Ca2CrOsO6 [R-3] / r²SCAN / largest atomic moment: 2.22 μB / magnetisation: 0.00 T / lead of parallel spins over the best other order: -210 meV per magnetic atom
CmBO3 [Pnma] / r²SCAN+rVV10 / largest atomic moment: 6.46 μB / magnetisation: 0.00 T / lead of parallel spins over the best other order: -6 meV per magnetic atom
Li₂MnSn [Fm3̄m] / PBE / largest atomic moment: 4.00 μB / magnetisation: 0.00 T / size of the spin polarisation at Fermi level: 0.0 % / lead of parallel spins over the best other order: -4 meV per magnetic atom
Ho5Tl3 [I4/mcm] / r²SCAN (remark: 4f moments left out) / largest atomic moment: 0.12 μB / magnetisation: 0.06 T / size of the spin polarisation at Fermi level: 59 % / lead of parallel spins over the best other order: 11 meV per magnetic atom
LiV₃O₄ [I4/mmm] / r²SCAN+rVV10 / largest atomic moment: 1.85 μB / magnetisation: 0.00 T
RbLaTc₂O₆ [P4/mmm] / r²SCAN / largest atomic moment: 1.40 μB / magnetisation: 0.00 T / lead of parallel spins over the best other order: -380.9 meV per magnetic atom
ZrPO4 [I41/amd] / r²SCAN / largest atomic moment: 0.50 μB / magnetisation: 0.00 T / lead of parallel spins over the best other order: -1 meV per magnetic atom
Fe₄RuRh₃ [P4/mmm] / r²SCAN / largest atomic moment: 3.47 μB / size of the spin polarisation at Fermi level: 53 % / lead of parallel spins over the best other order: 23 meV per magnetic atom